{"formula": "polar Pca2₁ Hf0.5Zr0.5O2 with cation-site Al and anion-site F fractions of 6.25% and 3.12% respectively", "case": "stress-free cell, one SQS of composition Hf15Zr15Al2O62F2, uniform +P to -P reversal, polar ↔ spacer layers", "xc": "HSE06 on r2SCAN+rVV10 geometries", "remark": "another path to the same state is lower", "computed band gap (at the transition state) [eV]": 6.1}
{"formula": "P21/c monoclinic Hf0.5Zr0.5O2 with cation-site Gd (12.5%) and anion-site F (6.25%)", "case": "stress-free, Hf14Zr14Gd4O60F4 SQS supercell, one configuration", "xc": "HSE06 on r2SCAN+rVV10 geometries", "remark": "not checked against measurements; 4f levels left out", "computed band gap (counting any defect levels) [eV]": 5.5}
{"formula": "antipolar Pbca polymorph of Hf0.5Zr0.5O2 co-substituted with aluminum (6.25% of metal sites) and titanium (3.12% of metal sites) and compensated by oxygen vacancies (1.56% of oxygen sites)", "case": "stress-free, Zr15Hf14Al2TiO63 SQS supercell, one configuration", "xc": "HSE06 on r2SCAN+rVV10 geometries", "remark": "not checked against measurements", "computed band gap (counting any defect levels) [eV]": 4.7}
{"formula": "wurtzite AlN with P on 8.33% of the anion sites", "case": "stress-free, Al48P4N44 cell", "xc": "HSE06 on r2SCAN+rVV10 geometries", "remark": "this method missed its lab check", "computed band gap (counting any defect levels) [eV]": 4.6}
{"formula": "Sn-substituted ZrO2 with the tetragonal P42/nmc structure and an Sn cation fraction of 6.25%", "case": "in-plane lattice fixed to the polar phase's (111) plane at -2% biaxial strain, most stable orientation of this phase, one Zr30Sn2O64 special quasirandom structure", "xc": "HSE06 on r2SCAN+rVV10 geometries", "remark": "not checked against measurements", "computed band gap (counting any defect levels) [eV]": 5.7}
{"formula": "vacancy-compensated Sc-doped Pca2₁ HfO2, Sc on 6.25% of cation sites and vacancies on 1.56% of O sites", "case": "(001) film with ε_xx = ε_yy = -1% in the film plane, one Hf30Sc2O63 SQS supercell, homogeneous reversal, former spacer layers carrying the polarization afterwards and former polar layers acting as spacers", "xc": "HSE06 on r2SCAN+rVV10 geometries", "computed band gap (at the transition state) [eV]": 5.7}
{"formula": "HfO2 (polar orthorhombic, No. 29) doped with Ca and Ta on 6.25% and 12.5% of the cation sites respectively", "case": "stress-free, Hf26Ta4Ca2O64 SQS supercell, one configuration", "xc": "HSE06", "remark": "not checked against measurements", "computed band gap (counting any defect levels) [eV]": 5.3}
{"formula": "vacancy-compensated La-doped Pca2₁ ZrO2, La on 6.25% of cation sites and vacancies on 1.56% of O sites", "case": "film orientation (111), biaxial strain -1%, one Zr30La2O63 SQS, switching path: uniform, via Pbcm, oxygen through the cation planes", "xc": "HSE06 on r2SCAN+rVV10 geometries", "computed band gap (at the transition state) [eV]": 4.8}
{"formula": "4-layer stack of WSi2N4 in AbBcBbA CaAbAaC AbBcBbA BcCaCcB stacking", "case": "site order: bottom to top, uppercase = anion", "xc": "HSE06 on r2SCAN+rVV10 geometries", "remark": "not checked against measurements", "computed band gap [eV]": 2.5}
{"formula": "polar orthorhombic (Pca21) Hf0.5Zr0.5O2 with Tb on 6.25% of the cation sites and compensating vacancies on 1.56% of the O sites", "case": "stress-free, one quasi-random Hf15Zr15Tb2O63 cell, uniform polarization reversal with the polar and spacer layers swapping roles", "xc": "HSE06 on r2SCAN+rVV10 geometries", "remark": "4f levels left out", "computed band gap (at the transition state) [eV]": 5.2}
{"formula": "BaZrO3 perovskite (2 N_O + 1 O vacancy per 8 f.u.)", "case": "Pm-symmetry configuration, lowest in energy of those found, stress σ = 0", "xc": "DD-PBE0 on r2SCAN+rVV10 geometries", "remark": "not checked against measurements", "computed band gap [eV]": 3.5}
{"formula": "Hf0.5Zr0.5O2 (polar orthorhombic, No. 29) doped with Mg and Ta on 6.25% and 12.5% of the cation sites respectively", "case": "stress-free, Hf13Zr13Ta4Mg2O64 SQS supercell, one configuration", "xc": "PBEsol", "remark": "not checked against measurements", "computed band gap (counting any defect levels) [eV]": 3.5}